Computed values

crystal & system & theory & remark & ΔE_seg for the most stable segregation site, bulk Ru substitutional reference (negative = attractive) [eV] \\
\hline
fluorine at the (11-24)[1-100] symmetric tilt grain boundary in hcp ruthenium & one solute atom per 0.65 nm² & RPBE & the same calculation in r2SCAN missed its lab check & -1.76 \\